Calculated properties

[HSE06] H-decorated O vacancy close to the interface of Si4O5N2 on Si(001), in the silicon, 0.6 Å away from interface 2 (remark: one site in one model; a nearby site is lower; a lower state of another sort isn't counted; not checked against measurements): binding energy (positive if bound) relative to interstitial H 5.5 Å into the Si (Fermi level at the VBM of Si) = 0.79 eV, binding energy (positive if bound) relative to interstitial H 5.5 Å into the Si (Fermi level at mid-gap of Si) = 0.79 eV, binding energy (positive if bound) relative to interstitial H 5.5 Å into the Si (Fermi level at the CBM of Si) = 0.82 eV
[r2SCAN+rVV10] initially clean anatase TiO2(001) after adsorption of 1.6 HF/nm², 1.28 nm² supercell (remark: a rebuilt layer, which a real surface needn't reach; from a provisional projection; the starting surface has a lower form): mean H-O ICOHP (added H bonded to 1 O) = -9.53 eV, mean H-O bond order ICOBI (added H bonded to 1 O) = 0.72
[harmonic transition-state theory on optB88-vdW//rev-vdW-DF2] the reaction O3* → O2* + O* on Ru(0001) precovered with 1.9 (MeCp) per nm², 1.59 nm² cell (remark: the same calculation in rev-vdW-DF2 missed its lab check on clean surfaces' barriers; an adsorbed state may be short-lived; no saddle, as the path falls straight to the products; may be too fast, as any rise to the separated fragments isn't counted; a reactant or product has no intact minimum): log10 of the backward rate constant in s⁻¹ (300 °C, per site at unit coverages) = -11.5
[G0W0@ωB97X-D3(BJ)//ωB97X-D3(BJ)] gaseous nBuSH, name: 1-butanethiol: binding energy of occupied level 7 (counted from the highest, with levels of like energy grouped) = 15.0 eV, binding energy of occupied level 8 (counted from the highest, with levels of like energy grouped) = 15.6 eV, binding energy of occupied level 9 (counted from the highest, with levels of like energy grouped) = 16.2 eV, binding energy of occupied level 10 (counted from the highest, with levels of like energy grouped) = 19.3 eV
[r2SCAN] amorphous Ga-Zn mixed oxide with a molar Ga-to-Zn ratio of 5:1, O vacancy holding one H (charge -1; with two electrons trapped on metals) (remark: not checked against measurements; a learned potential made the glass; without the cell's charged background, about 0.2 eV higher per unit of positive charge; with the core hole its sign may differ; some sites include a lasting rearrangement of the glass): initial-state O 1s binding-energy shift (averaged over the O within 4 Å of the defect, relative to the same atoms without it, mean over 27 sites) = -0.14 eV, initial-state O 1s binding-energy shift (averaged over the O within 4 Å of the defect, relative to the same atoms without it, lowest of 27 sites) = -0.27 eV, initial-state O 1s binding-energy shift (averaged over the O within 4 Å of the defect, relative to the same atoms without it, highest of 27 sites) = 0.02 eV
[RPBE//r2SCAN+rVV10] BaF2 bulk (space group Fm-3m), etch reaction BaF2(s) + HNMe2(g) → BaF(NMe2)(g) + HF(g) (remark: only r2SCAN+rVV10 has a lab check's verdict): overall reaction energy per atom removed = 4.48 eV
[LDA + Landauer transport] Co-decorated Σ3(111)/[1-10] coherent twin GB in fcc-Rh, dopant on Rh site, 1.33 dopant atoms/nm² (remark: the same calculation in r2SCAN missed its lab check on pure metals' clean boundaries; what a magnetic solute adds depends strongly on the functional; may not be converged): specific resistance added to the clean boundary's = 0.0284 fΩ m², specific resistance = 0.106 fΩ m², mean electron reflection probability = 18.9 %, Landauer conductance per area = 1.787 ×10¹⁵ S/m²
[harmonic transition-state theory on r2SCAN+rVV10//rev-vdW-DF2] reaction Al(CH3CH(CH2)CH3)2I* → Al(CH3CH(CH2)CH3)I* + CH3CH(CH2)CH3* on Al/Cu-terminated θ-CuAl2(101) (remark: the same calculation in rev-vdW-DF2 missed its lab check on barriers): log10 of the forward rate constant in s⁻¹ (200 °C) = 10.5, log10 of the forward rate constant in s⁻¹ (300 °C) = 10.8, log10 of the forward rate constant in s⁻¹ (400 °C) = 11.0, log10 of the backward rate constant in s⁻¹ (300 °C, per site at unit coverages) = 7.7, log10 of the reaction probability per collision from the gas (300 °C) = 0.0
[DD-PBE0 on HSE06 geometries] MgO (space group Fm-3m), N on O's site next to Ti on Mg's site, charge -1, spin 1, about C2 symmetry, nucleus: Mg with 1 N at 2.07 Å and 5 O at 2.13 to 2.15 Å, 2.93 Å from the atom with the most spin, mean of 2 alike: quadrupole coupling eQVzz/h of ²⁵Mg = -8.91 MHz, net spin on the atom (in its Voronoi cell) = 0.006 electrons
[LAK on r2SCAN geometries] amorphous InGaZnO_x (In/Ga/Zn molar ratio 2/3/1), O atom (bonded to 2 In and 1 Ga; 3.70 Å from the defect) at an O vacancy with one H 2.5 Å away (charge -1; as H on metal; the missing O was bonded to 2 Ga and 1 Zn; the metals nearest to the vacant site are Ga at 1.4 Å, Zn at 1.6 Å, Ga at 2.9 Å, Ga at 3.4 Å and Zn at 3.4 Å) (remark: such values missed their lab check; a learned potential made the glass; metals trap two of the electrons, and in HSE06 such forms are almost never as stable as charge +1): quadrupole coupling C_Q of ¹⁷O = 4.78 MHz
[RPBE//rev-vdW-DF2] reaction SiH3Cl* → SiH3* + Cl* on Si-terminated C54-TiSi2(111) precovered with 3.9 (Cp) per nm², supercell area of 1.82 nm² (remark: the layer has a lower arrangement that the search missed; the surface itself rearranges; DFT didn't follow the whole path; the clean surface's value is doubtful; the clean surface's cell may differ in width; it binds differently on the clean surface): energy of the transition state less that on the clean surface, both relative to the gas = 1.10 eV
[r2SCAN ΔSCF on r2SCAN+rVV10 geometries] In0.5Ga0.5As(110) (clean surface), surface As atom (bonded to Ga and 2 In, and to Si of the adsorbate; 0.4 Å below the adsorbate-free surface's top heavy atom) beside reacted SiH2I2 (split into H2ISi (on As) and I (on In)), at a coverage of 0.69/nm² (remark: its lab check passed, but had no case like this; the alloy is an ordered stand-in; other products may be lower): core-level As 3d5/2 binding-energy shift (relative to the substrate's own line) = 0.52 eV, initial-state part of the As 3d5/2 shift (relative to the substrate's own line) = 0.29 eV, final-state (screening) part of the As 3d5/2 shift (relative to the substrate's own line) = 0.23 eV
[r2SCAN molecular dynamics] restructured form of amorphous Al2O3 with F, one impact of a neutral 25 eV Ar atom, normal incidence, aimed at a point 0.1 Å from the middle of the widest gap between the top atoms, trajectory passing 0.39 Å from Al 1.4 Å below the top and 1.55 Å from O 0.9 Å below the top, slab at 0 K, depth measured down from the host's highest atom, negative above it (remark: one trajectory, not a mean; a learned potential made the glass): kinetic energy of the slab (at 55.5 fs) = 9.16 eV, kinetic energy of the slab (at 76.1 fs) = 7.75 eV, kinetic energy of the slab (at 118.1 fs) = 8.07 eV, kinetic energy of the slab (at 138.3 fs) = 9.78 eV, kinetic energy of the slab (at 158 fs) = 9.56 eV, kinetic energy of the slab (at 199.7 fs) = 8.20 eV
[PBEsol] Cu4 cluster adsorbed on clean IrO2(110), lowest-energy isomer identified, without surface reaction (remark: the same calculation in r2SCAN+rVV10 missed its lab check; the thin slab distorts): energy per atom relative to the bulk metal = 0.39 eV, binding energy per atom against free atoms (positive if bound) = 3.68 eV, energy to split into adsorbed clusters of 2 and 2 atoms = 0.46 eV
[DD-PBE0 on HSE06 geometries] 4H-SiC (space group No. 186), defect pair of antisite Si on the C sublattice and a Ti dopant on a Si site, 4H polytype, charge -1, spin 1/2, on the quasi-cubic site of C and the quasi-cubic site of Si, about Cs symmetry, nucleus: C with 4 Si at 1.92 to 1.97 Å and 1 Ti at 2.36 Å, 2.36 Å from the atom with the most spin: isotropic ¹³C hyperfine coupling a = -5.54 MHz, axial ¹³C hyperfine coupling b (A∥ = a + 2b) = 2.82 MHz, net spin on the atom (in its Voronoi cell) = 0.039 electrons
[r2SCAN with HSE06 band edges] ordered Ga0.125Al0.875N (space group No. 8), interstitial Pt atom, ordered alloy (remark: a lower state may be missing; spin-orbit coupling matters here, and is left out; less sure for a partly filled d or f shell; the host's gap may be too narrow): transition level above valence band (-1/-2) = 4.72 eV, transition level below conduction band (-1/-2) = 0.51 eV